Simulation summary

According to HSEsol, Be3Zn4MgTe8 in P-4 has a theoretical bandgap energy of 2.79 eV.
According to r²SCAN, Hg2As3P(111) surface in C2 (remark: may be polar) has a surface energy γ of 0.37 J m⁻².